Calculated properties

With HISS, we obtain for a regular O atom (as a self-trapping site) near the interface of amorphous HfO2 on amorphous InGaZn4O7 (3.7 Å into the amorphous HfO2 from interface 1, at a site bonded to 2 Hf) (remark: one site in one model; a metastable level in HSE06; the same calculation in HSE06 missed its lab check) a (+2/+1) charge transition level above the a-InGaZn4O7 VBM of 1.64 eV and a (+1/0) charge transition level above the a-InGaZn4O7 VBM of 1.63 eV. Calculations on C on O's site with added H near the interface of amorphous Al2O3 on amorphous InGaZn4O7 (6.6 Å into the amorphous InGaZn4O7 from interface 1) with r²SCAN (remark: one site in one model; a metastable level in HSE06; the glass itself may hold the carrier; the passivant doesn't stay bonded at the defect; includes a wider rearrangement of the stack; the same calculation in HSE06 missed its lab check) yield a (0/-1) charge transition level above the a-InGaZn4O7 VBM of 0.86 eV.